First-principles data

- HCHO adsorbed on Ir(111) precovered with 1.9 (Cp) per nm², 1.61 nm² cell: rev-vdW-DF2 (remark: the layer has a lower arrangement that the search missed) shortest C–Ir bond length between adsorbate and surface 2.09 Å, shortest O–Ir bond length between adsorbate and surface 2.20 Å, d(C–H) in the adsorbate 1.10 Å, d(C–O) in the adsorbate 1.42 Å